* TiFeP (Pnma): r²SCAN percent change in lattice parameter a per 1% change in volume 0.30, axial strain ε_b (%) at a volume strain of 1% 0.29, percent change in lattice parameter c per 1% change in volume 0.41
* MnInAlTe4 (I-4): r2SCAN+rVV10 minimum aluminum–tellurium bond distance d_min 2.63 Å, minimum manganese–tellurium bond distance d_min 2.73 Å, minimum indium–tellurium bond distance d_min 2.80 Å